Computed values

| crystal | space group | system | method | remark | result |
|---|---|---|---|---|---|
| VMo3N4 | P2/m | - | PET-MAD-S 1.6 (machine-learned potential) | without LO-TO splitting | highest zone-center phonon frequency 576 cm⁻¹ |
| ordered AlP0.75As0.25 | Amm2 | - | optB88-vdW | - | mean electron effective mass 0.32 electron masses |
| CuTi | Pm-3m | using the CuZr cell parameters | RPBE | - | mean Fermi velocity 2.942 10⁵ m/s; largest spin moment on one atom 0.869 μB |
| ordered Mo0.5W0.5N | P4/mmm | pressurized to 2.5 GPa | PBEsol | - | calculated band gap 0.00 eV |